[r²SCAN+SOC] LaPt4Zn [Cmmm]: electronic DOS in a window of about ±0.4 eV centered on the Fermi energy = 0.431 states/eV per atom
[HISS] intermetallic Fe3Pd2 [P4/mmm], substitutional Pt impurity at the Pd site (site 2 of 2), 25% Pt: electronic DOS in a window of about ±0.4 eV centered on the Fermi energy = 0.250 states/eV per atom, spin polarisation of the electronic states near the Fermi level = -25.40 %, total magnetization of the cell = 20.66 Bohr magnetons, largest on-site spin moment = 3.547 Bohr magnetons
[PBEsol] lithium silver ruthenium oxide LiAg3Ru2O6 [C2/m], substitutional Nb impurity at the Ru site, 1 in 6 (remark: doubtful: two programs disagree under PBEsol): electronic DOS in a window of about ±0.4 eV centered on the Fermi energy = 0.374 states/eV per atom, total magnetization of the cell = 8.999 Bohr magnetons, largest on-site spin moment = 1.169 Bohr magnetons
[PBEsol] Y3Co2Sn3 [P-1]: electronic DOS in a window of about ±0.4 eV centered on the Fermi energy = 0.680 states/eV per atom